DFT results

When the reaction O-H* + SiH3(NiPr2) → O-SiH3* + HNiPr2 (SiH3(NiPr2) = (diisopropylamino)silane) on amorphous SiO2 with 4.1 OH/nm² (in-plane cell area 1.45 nm², pressure of the gas 10 Pa) is calculated with transition-state theory on ωB97M-V//r²SCAN+rVV10 (remark: r2SCAN+rVV10 missed its lab check on sticking probabilities; one patch of a glass that a learned potential made; the reference surface relaxed to a lower form; the slab has a lower form), the Arrhenius activation energy of the reaction from the adsorbed state at 250 °C is 0.30 eV, the log10 of the rate constant from the adsorbed state in s⁻¹ at 250 °C is 9.7, the log10 of the backward rate constant (s⁻¹) at 250 °C is 8.1 and the log10 of the reactive sticking probability at 250 °C is -0.3.

When the reaction Ru(EtCp)2 → C14H17Ru* + H* (by C-H scission; Ru(EtCp)2 = bis(ethylcyclopentadienyl)ruthenium) at a full inhibitor layer of pyridine (bound by pyridine → C5H4N* + ½ H2; 4.7 per nm²) on clean Cu(111) (in-plane cell area 1.48 nm², pressure of the gas 10 Pa) is calculated with transition-state theory on r²SCAN+rVV10 (remark: not checked against measurements; the inhibitors move aside, over an unknown barrier; with estimated vibrations), the Arrhenius activation energy of the reaction from the adsorbed state at 250 °C is 2.36 eV, the log₁₀ of the Arrhenius prefactor for the surface reaction starting from the adsorbed state, in s⁻¹, at 250 °C is 13.9, the log10 of the rate constant from the adsorbed state in s⁻¹ at 250 °C is -8.8, the log10 of the backward rate constant (s⁻¹) at 250 °C is 9.0 and the log10 of the reactive sticking probability at 250 °C is -22.2.

We ran transition-state theory on HSE06-D3(BJ)//r²SCAN+rVV10 on the reaction N-H* + Ru(EtCp)2 → N-Ru(EtCp)* + EtCpH (Ru(EtCp)2 = bis(ethylcyclopentadienyl)ruthenium) at a full inhibitor layer of CF3COOH (bound by CF3COOH + NH2* → C2O2F3* + NH3; 3.4 per nm²) on NH2/NH-terminated amorphous Si3N4 (4.3 NH2/nm², 4.3 NH/nm²) (in-plane cell area 1.16 nm², pressure of the gas 10 Pa) (remark: not checked against measurements; its edge-sharing tetrahedra may be unusually reactive; one patch of a glass that a learned potential made; the slab has a lower form; with estimated vibrations) and found that its Arrhenius activation energy of the reaction from the adsorbed state at 250 °C is 4.30 eV, its log10 of the rate constant from the adsorbed state in s⁻¹ at 250 °C is -28.5, its log10 of the backward rate constant (s⁻¹) at 250 °C is 2.7 and its log10 of the reactive sticking probability at 250 °C is -42.2.

When the reaction RuCp2 → C10H9Ru* + H* (by C-H scission; RuCp2 = bis(cyclopentadienyl)ruthenium) at a full inhibitor layer of pyridine (bound by pyridine → pyridine*; 2.5 per nm²) on bare Ru(0001) (1.57 nm² cell, gas at 10 Pa) is calculated with transition-state theory on optB88-vdW//r²SCAN+rVV10 (remark: not checked against measurements; the inhibitors move aside, over an unknown barrier; with estimated vibrations), the Arrhenius activation energy of the reaction from the adsorbed state at 250 °C is 1.15 eV, the log10 of the rate constant from the adsorbed state in s⁻¹ at 250 °C is 1.0, the log10 of the backward rate constant (s⁻¹) at 250 °C is 5.4 and the log10 of the reactive sticking probability at 250 °C is -8.1.

We ran transition-state theory on r²SCAN+rVV10 on the reaction [CH3O3S]* + MoCl5 → Cl* + [CH3O3S]MoCl4 at a full inhibitor layer of methanesulfonic acid (bound by MeSO3H + OH* → CH3SO3* + H2O; 3.6 per nm²) on amorphous Al2O3 with 7.2 OH/nm² (in-plane cell area 1.11 nm², pressure of the gas 10 Pa) (remark: not checked against measurements; from a constrained structure, not a true saddle; one patch of a glass that a learned potential made; the slab has a lower form; the true top may be higher; with estimated vibrations) and found that its Arrhenius activation energy of the reaction from the adsorbed state at 400 °C is 1.39 eV, its log₁₀ of the Arrhenius prefactor for the surface reaction starting from the adsorbed state, in s⁻¹, at 400 °C is 13.2, its log10 of the rate constant from the adsorbed state in s⁻¹ at 400 °C is 2.8 and its log10 of the reactive sticking probability at 400 °C is -8.8.

We ran transition-state theory on rev-vdW-DF2//r²SCAN+rVV10 on the reaction MoCl5 → MoCl4* + Cl* at a full inhibitor layer of butyltrihydroxysilane (bound by Si(nBu)(OH)3 → SiC4H11O3* + ½ H2; 5.6 per nm²), less one molecule per cell, on clean TiN(100) (in-plane cell area 1.78 nm², pressure of the gas 10 Pa) (remark: not checked against measurements; an unconfirmed saddle; the adsorbed precursor is ionized, so this holds only at about one per cell; with estimated vibrations) and found that its Arrhenius activation energy of the reaction from the adsorbed state at 400 °C is 0.63 eV, its log10 of the rate constant from the adsorbed state in s⁻¹ at 400 °C is 6.0 and its log₁₀ of the forward reaction rate per surface site (s⁻¹) at 400 °C, back reaction ignored is 1.2.

When the reaction Ru(tmm)(CO)3 → C7H5O3Ru* + H* (by C-H scission; Ru(tmm)(CO)3 = tricarbonyl(trimethylenemethane)ruthenium) at a full inhibitor layer of ethanol (bound by EtOH → C2H5O* + ½ H2; 6.7 per nm²), less one molecule per cell, on bare W(110) (1.48 nm² cell, gas at 10 Pa) is calculated with transition-state theory on rev-vdW-DF2//r²SCAN+rVV10 (remark: not checked against measurements; other bonds change too; the inhibitors move aside, over an unknown barrier; the reference layer relaxed to a lower form; with estimated vibrations), the Arrhenius activation energy of the reaction from the adsorbed state at 250 °C is 0.57 eV, the log10 of the rate constant from the adsorbed state in s⁻¹ at 250 °C is 4.8, the log10 of the backward rate constant (s⁻¹) at 250 °C is 9.9 and the log10 of the reactive sticking probability at 250 °C is -11.6.

We ran transition-state theory on HSE06-D3(BJ)//r²SCAN+rVV10 on the reaction [C2H5S]* + HfCl4 → Cl* + [C2H5S]HfCl3 at a full inhibitor layer of ethanethiol (bound by EtSH + OH* → C2H5S* + H2O; 3.3 per nm²), less one molecule per cell, on amorphous HfO2 with 6.7 OH/nm² (in-plane cell area 1.19 nm², pressure of the gas 10 Pa) (remark: not checked against measurements; from a constrained structure, not a true saddle; one patch of a glass that a learned potential made; the true top may be higher; with estimated vibrations) and found that its Arrhenius activation energy of the reaction from the adsorbed state at 250 °C is 1.17 eV, its log10 of the rate constant from the adsorbed state in s⁻¹ at 250 °C is 1.8 and its log10 of the reactive sticking probability at 250 °C is -0.1.

We ran transition-state theory on rev-vdW-DF2//r²SCAN+rVV10 on the reaction O-H* + HfCl4 → O-HfCl3* + HCl at a full inhibitor layer of bis(dimethylamino)dimethylsilane (bound by SiMe2(NMe2)2 + H* → SiC4H12N* + C2H7N; 2.3 per nm²) on hydroxylated monoclinic ZrO2(-111), with 4.5 bridging OH per nm² (1.33 nm² cell, gas at 10 Pa) (remark: not checked against measurements; a higher saddle may lie on the way; from a constrained structure, not a true saddle; the reference layer relaxed to a lower form; the true top may be higher; with estimated vibrations) and found that its Arrhenius activation energy of the reaction from the adsorbed state at 250 °C is 2.82 eV, its log10 of the rate constant from the adsorbed state in s⁻¹ at 250 °C is -14.8 and its log10 of the reactive sticking probability at 250 °C is -29.4.

We ran transition-state theory on ωB97M-V//r²SCAN+rVV10 on the reaction C5H7O2* + H2 → Hacac + H* at a full inhibitor layer of acetylacetone (enol) (bound by Hacac + OH* → C5H7O2* + H2O; 2.0 per nm²) on amorphous TiO2 with 4.1 OH/nm² (in-plane cell area 1.46 nm², pressure of the gas 10 Pa) (remark: r2SCAN+rVV10 missed its lab check on layers' densities and losses; one patch of a glass that a learned potential made) and found that its Arrhenius activation energy of the reaction from the adsorbed state at 250 °C is 1.81 eV, its log10 of the rate constant from the adsorbed state in s⁻¹ at 250 °C is -6.1, its log10 of the backward rate constant (s⁻¹) at 250 °C is 12.2, its Ea for desorption of the gaseous product (Arrhenius, 250 °C) is 0.55 eV, its base-10 logarithm of the product desorption rate constant in s⁻¹ at 250 °C is 12.9 and its log10 of the reactive sticking probability at 250 °C is -18.9.

We ran transition-state theory on rev-vdW-DF2//r²SCAN+rVV10 on the reaction SiCl4 → SiCl3* + Cl* (opening one of the surface's Si-Si bonds) on Si(100)-(2×1):Cl with one Cl per dimer atom (in-plane cell area 1.18 nm², pressure of the gas 10 Pa) (remark: this method missed its lab check on sticking probabilities) and found that its Arrhenius activation energy of the reaction from the adsorbed state at 250 °C is 3.53 eV, its log10 of the rate constant from the adsorbed state in s⁻¹ at 250 °C is -21.9, its log10 of the backward rate constant (s⁻¹) at 250 °C is -1.3 and its log₁₀ of the forward reaction rate per surface site (s⁻¹) at 250 °C, back reaction ignored is -31.9.